DFT results

According to r2SCAN, V_O + 2 H near the a-SiO₂/a-InGaZnO₄ interface (0.3 Å deep in a-SiO₂, measured from interface 1) (remark: one site in one model; a nearby site is lower; a lower state of another sort isn't counted; not checked against measurements) has a passivation reaction energy (negative if exothermic) exchanging atoms with H2 molecules (Fermi level at mid-gap of amorphous InGaZnO4) of -2.07 eV.
According to r2SCAN, an In vacancy with added 3 H near the interface of amorphous HfO2 on amorphous In3GaZn2O8 (3.2 Å into the amorphous In3GaZn2O8 from interface 1) (remark: one site in one model; not checked against measurements) has a passivation reaction energy (negative if exothermic) exchanging atoms with H2 molecules (Fermi level at mid-gap of amorphous In3GaZn2O8) of -6.05 eV.
According to r2SCAN, V_O + 2 H near the a-HfO₂/a-In₂O₃ interface (2.0 Å deep in a-HfO₂, measured from interface 1) (remark: one site in one model; a lower structure may be missing; the passivant doesn't stay bonded at the defect; not checked against measurements) has a passivation reaction energy (negative if exothermic) exchanging atoms with H2 molecules (Fermi level at mid-gap of amorphous In2O3) of -3.79 eV.
According to r2SCAN, a Ge dangling bond (backed by two Si and one Ge) with added H near the interface of SiO2 on relaxed Si0.25Ge0.75(001) (at a depth of 1.4 Å in the Si₀.₂₅Ge₀.₇₅ from interface 1) (remark: one site in one model; a lower structure may be missing; the same calculation in HSE06 missed its lab check) has a passivation reaction energy (negative if exothermic) exchanging atoms with H2 molecules (Fermi level at mid-gap of Si0.25Ge0.75) of -0.77 eV.
At the HSE06 level, Ga-site W with added H close to the a-HfO₂/a-InGa₃Zn₂O₈ interface (4.0 Å deep in a-InGa₃Zn₂O₈, measured from interface 1) (remark: one site in one model; includes a wider rearrangement of the stack; not checked against measurements) shows a passivation reaction energy (negative if exothermic) exchanging atoms with H2 molecules (Fermi level at mid-gap of amorphous InGa3Zn2O8) of -2.22 eV.
According to HSE06, a Si dangling bond (backed by two O and one Si) with added H near the interface of SiO2 on Si(110) (1.4 Å deep in a-SiO₂, measured from interface 1) (remark: one site in one model; a lower structure may be missing; this method missed its lab check) has a passivation reaction energy (negative if exothermic) exchanging atoms with H2 molecules (Fermi level at mid-gap of Si) of -1.49 eV.
According to HISS, O-site N with added H close to the a-Al₂O₃/a-InGaZn₄O₇ interface (6.4 Å deep in a-InGaZn₄O₇, measured from interface 1) (remark: one site in one model; includes a wider rearrangement of the stack; its depth differs with its charge; not checked against measurements) has a passivation reaction energy (negative if exothermic) exchanging atoms with H2 molecules (Fermi level at mid-gap of amorphous InGaZn4O7) of -1.81 eV.
According to HISS, an N dangling bond (back-bonded to two Si atoms) with added H near the Si₃N₄/Si(001) interface (3.1 Å deep in a-Si₃N₄, measured from interface 1) (remark: one site in one model; a lower structure may be missing; not checked against measurements) has a passivation reaction energy (negative if exothermic) exchanging atoms with H2 molecules (Fermi level at mid-gap of Si) of -1.96 eV.
According to HSE06, an O dangling bond (backed by one Ge) with added H near the interface of GeO2 on Ge(001) (model 2) (4.3 Å deep in a-GeO₂, measured from interface 2) (remark: one site in one model; a lower structure may be missing; includes a wider rearrangement of the stack; not checked against measurements) has a passivation reaction energy (negative if exothermic) exchanging atoms with H2 molecules (Fermi level at mid-gap of Ge) of -1.78 eV.
At the HSE06 level, an N dangling bond (backed by two Si) with added H near the interface of SiO2 on Si3N4 (3.7 Å deep in a-Si₃N₄, measured from interface 2) (remark: one site in one model; a lower structure may be missing; not checked against measurements) shows a passivation reaction energy (negative if exothermic) exchanging atoms with H2 molecules (Fermi level at mid-gap of amorphous Si3N4) of -1.69 eV.
At the r2SCAN level, an O vacancy with added H near the interface of orthorhombic Hf0.5Zr0.5O2(100) on amorphous SiO2 (0.3 Å into the orthorhombic Hf0.5Zr0.5O2 from interface 1) (remark: one site in one model; the passivant doesn't stay bonded at the defect; includes a wider rearrangement of the stack; its depth differs with its charge; not checked against measurements) shows a passivation reaction energy (negative if exothermic) exchanging atoms with H2 molecules (Fermi level at mid-gap of orthorhombic Hf0.5Zr0.5O2) of -0.68 eV.
At the HISS level, a complex of hydrogen with silicon-site nitrogen close to where Al₂O₃ meets (001)-oriented Si (distance from interface 1 3.5 Å, within Si, upper (001) face adjoining Al₂O₃) (remark: one site in one model; the passivant doesn't stay bonded at the defect; not checked against measurements) shows a passivation reaction energy (negative if exothermic) exchanging atoms with H2 molecules (Fermi level at mid-gap of Si) of -0.84 eV.
According to HSE06, a Ge dangling bond (backed by two Si and one Ge) with added H near the interface of SiO2 on relaxed Si0.5Ge0.5(001) (at a depth of 0.9 Å in the Si₀.₅Ge₀.₅ from interface 1) (remark: one site in one model; a lower structure may be missing; this method missed its lab check) has a passivation reaction energy (negative if exothermic) exchanging atoms with H2 molecules (Fermi level at mid-gap of Si0.5Ge0.5) of -0.84 eV.
According to r2SCAN, Ga-site Sn with added H close to the a-Al₂O₃/a-InGa₃Zn₂O₈ interface (2.2 Å deep in a-InGa₃Zn₂O₈, measured from interface 1) (remark: one site in one model; not checked against measurements) has a passivation reaction energy (negative if exothermic) exchanging atoms with H2 molecules (Fermi level at mid-gap of amorphous InGa3Zn2O8) of -1.25 eV.
According to HISS, a complex of hydrogen with a Si dangling bond (back-bonded to 2 Si + 1 O) in the near-interface region of HfO₂ on Si(001) (0.6 Å from the bottom HfO₂/Si(001) interface (interface 2), on the Si side) (remark: one site in one model; a lower structure may be missing; the same calculation in HSE06 missed its lab check) has a passivation reaction energy (negative if exothermic) exchanging atoms with H2 molecules (Fermi level at mid-gap of Si) of -1.39 eV.
According to HISS, O vacancy with added H near the amorphous HfO₂/amorphous InGaZn₄O₇ interface (0.1 Å deep in a-InGaZn₄O₇, measured from interface 2) (remark: one site in one model; a lower structure may be missing; the passivant doesn't stay bonded at the defect; includes a wider rearrangement of the stack; its depth differs with its charge; not checked against measurements) has a passivation reaction energy (negative if exothermic) exchanging atoms with H2 molecules (Fermi level at mid-gap of amorphous InGaZn4O7) of -2.22 eV.
According to HISS, O vacancy with added H near the amorphous Al₂O₃/amorphous InGaZnO₄ interface (2.0 Å deep in a-Al₂O₃, measured from interface 1) (remark: one site in one model; a lower structure may be missing; the passivant doesn't stay bonded at the defect; includes a wider rearrangement of the stack; its depth differs with its charge; not checked against measurements) has a passivation reaction energy (negative if exothermic) exchanging atoms with H2 molecules (Fermi level at mid-gap of amorphous InGaZnO4) of -3.24 eV.
At the HISS level, a regular As-As bond with added 2 H near the interface of Al2O3 on As-terminated In0.5Ga0.5As(001) (1.2 Å inside the In₀.₅Ga₀.₅As from interface 1, where its top As-terminated (001) surface meets Al₂O₃) (remark: one site in one model; includes a wider rearrangement of the stack; not checked against measurements) shows a passivation reaction energy (negative if exothermic) exchanging atoms with H2 molecules (Fermi level at mid-gap of In0.5Ga0.5As) of -0.15 eV.
At the r2SCAN level, an N dangling bond (backed by two Si and one Ga) with added H near the interface of Si3N4 on the polar faces of GaN (1.4 Å into the amorphous Si3N4 from interface 1, the Ga face, (0001), of GaN against Si3N4) (remark: one site in one model; a lower structure may be missing; not checked against measurements) shows a passivation reaction energy (negative if exothermic) exchanging atoms with H2 molecules (Fermi level at mid-gap of GaN) of -1.47 eV.
According to HISS, In-site W with added H close to the a-Al₂O₃/a-In₃GaZn₂O₈ interface (0.3 Å deep in a-In₃GaZn₂O₈, measured from interface 1) (remark: one site in one model; not checked against measurements) has a passivation reaction energy (negative if exothermic) exchanging atoms with H2 molecules (Fermi level at mid-gap of amorphous In3GaZn2O8) of -0.88 eV.
At the HSE06 level, Hf on In's site with added H near the interface of amorphous Al2O3 on bixbyite In2O3(001) (3.7 Å into the bixbyite In2O3 from interface 1) (remark: one site in one model; not checked against measurements) shows a passivation reaction energy (negative if exothermic) exchanging atoms with H2 molecules (Fermi level at mid-gap of bixbyite In2O3) of -0.99 eV.
According to r2SCAN, an O vacancy with added H near the interface of SiO2 on 4H-SiC(11-20) (0.6 Å deep in a-SiO₂, measured from interface 1) (remark: one site in one model; the passivant doesn't stay bonded at the defect; not checked against measurements) has a passivation reaction energy (negative if exothermic) exchanging atoms with H2 molecules (Fermi level at mid-gap of 4H-SiC) of 0.16 eV.
According to HSE06, an N dangling bond (backed by two Al and one Ga) with added H near the interface of SiO2 on the polar faces of Al0.25Ga0.75N (depth 1.0 Å in the Al₀.₂₅Ga₀.₇₅N, N-polar (0001̄) face against SiO₂, interface 2) (remark: one site in one model; a lower structure may be missing; not checked against measurements) has a passivation reaction energy (negative if exothermic) exchanging atoms with H2 molecules (Fermi level at mid-gap of Al0.25Ga0.75N) of -2.48 eV.
According to r2SCAN, an O vacancy with added 2 H near the interface of Si4O5N2 on Si(001) (0.3 Å deep in a-Si₄O₅N₂, measured from interface 1) (remark: one site in one model; not checked against measurements) has a passivation reaction energy (negative if exothermic) exchanging atoms with H2 molecules (Fermi level at mid-gap of Si) of -0.57 eV.
At the r2SCAN level, a Ge dangling bond (Ge_3≡Ge•) with added H near the HfO₂/Ge(001) interface (0.6 Å from the bottom HfO₂/Ge(001) interface (interface 2), on the Ge side) (remark: one site in one model; a lower structure may be missing; not checked against measurements) shows a passivation reaction energy (negative if exothermic) exchanging atoms with H2 molecules (Fermi level at mid-gap of Ge) of -0.43 eV.
At the HISS level, a complex of hydrogen with a Ge dangling bond (back-bonded to 2 Ge + 1 O) in the near-interface region of SiO₂ on Ge(001) (0.6 Å from interface 1 on the Ge side) (remark: one site in one model; a lower structure may be missing; not checked against measurements) shows a passivation reaction energy (negative if exothermic) exchanging atoms with H2 molecules (Fermi level at mid-gap of Ge) of -0.83 eV.
According to HISS, an O vacancy with added 2 H near the interface of amorphous HfO2 on amorphous InGaZnO4 (2.4 Å into the amorphous InGaZnO4 from interface 1) (remark: one site in one model; includes a wider rearrangement of the stack; a lower structure may be missing; the passivant doesn't stay bonded at the defect; not checked against measurements) has a passivation reaction energy (negative if exothermic) exchanging atoms with H2 molecules (Fermi level at mid-gap of amorphous InGaZnO4) of -4.06 eV.
According to HISS, a Si dangling bond (backed by two Ge and one Si) with added H near the interface of HfO2/SiO2 on Si0.75Ge0.25(001) strained to Si (0.6 Å into the Si₀.₇₅Ge₀.₂₅ from interface 4, lower (001) face of Si₀.₇₅Ge₀.₂₅ against SiO₂) (remark: one site in one model; a lower structure may be missing; the same calculation in HSE06 missed its lab check) has a passivation reaction energy (negative if exothermic) exchanging atoms with H2 molecules (Fermi level at mid-gap of Si0.75Ge0.25) of -1.13 eV.
At the r²SCAN+rVV10 level, an O vacancy with added H near the interface of amorphous HfO2 on monolayer WSe2 (2.0 Å deep in a-HfO₂, measured from interface 1) (remark: one site in one model; the defect moves or rebonds away from this site; includes a wider rearrangement of the stack; a lower structure may be missing; not checked against measurements) shows a passivation reaction energy (negative if exothermic) exchanging atoms with H2 molecules (Fermi level at mid-gap of monolayer WSe2) of -0.54 eV.